LDA on r²SCAN+rVV10 geometries gives an M-phase (P21/c) HfO2 (-111) film with 5 layers of metal ions and vacuum on both sides (with 5 H2O taken up on each face per 44 Å² cell) (remark: the same calculation in r2SCAN+rVV10 missed its lab check) a surface energy (mean of both faces, relative to the crystal and free H2O at 0 K) of -1.30 J/m2 and an energy change from the bare film (per H2O taken up, negative if favorable) of -1.466 eV. r²SCAN+rVV10 predicts that a free-standing (100) film of 4 cation layers cut from polar orthorhombic (Pca21) ZrO2 (polar axis c, in-plane lattice relaxed, with areas as cut, bare) (remark: not checked against measurements) has a surface energy (mean of both faces) of 2.08 J/m2, an energy relative to the bulk monoclinic (P21/c) phase of 871.6 meV per cation, an energy of the crystal that it was cut from relative to the bulk monoclinic (P21/c) phase of 34.8 meV per cation and a magnitude of the difference between its faces' vacuum levels of 0.38 eV.